First-principles data

- HfWTi2O8 (Cmm2): PET-OMat-S (machine-learned potential) (remark: without LO-TO splitting) highest zone-center phonon 749 cm-1
- Mo4S4SeTe3 (Pm): PET-OMat-S+D3(BJ) (machine-learned potential) (remark: without LO-TO splitting) highest zone-center phonon 421 cm-1